Calculated properties

We ran r2SCAN+rVV10 on tetragonal CuBaAsS4 (I-4) and found that its calculated lowest direct bandgap is 1.25 eV. When Na3Fe2Se4 (Pnma) is calculated with DFT-HSE06, the calculated lowest direct bandgap is 2.33 eV. We ran DFT-HSE06 on triclinic C19H15F3N2 (P-1) and found that its calculated lowest direct bandgap is 3.59 eV and its calculated fundamental gap including spin–orbit effects is 3.54 eV. When Cs2S2O6 (P63mc) is calculated with DFT-r2SCAN, the calculated lowest direct bandgap is 6.11 eV.